DFT results

We ran rVV10 on C2H6Zn [P21/c] (at 1 GPa) and found that its V/N is 9 A^3/atom.